Simulation summary

Crystal  System  Functional  Remark  Mean distance between cadmium and its coordinating neighbours [Å]  Shortest Cd bond length [Å]  ECoN(Cd)  Δr_max(Cd) from the ideal site [Å]  Mean distance between magnesium and its coordinating neighbours [Å]  Shortest Mg bond length [Å]
MgO:Cd (rock salt, 8 Cd_Mg in 16 f.u.)  one quasi-random cell, stress-free, space group P1  r2SCAN+rVV10  not checked against measurements  2.295  2.220  5.9  0.05  2.169  2.081